Formula & Space group & System & Method & Formation energy with Fermi level in mid gap [eV] \\
\hline
alpha-calcium pentafluoroaluminate & C2/c & point defect V$_\text{F}$, site 8f at 0.22 0.02 0.61, in the growth that favours it most & r²SCAN with HSE06 band edges & -0.46 \\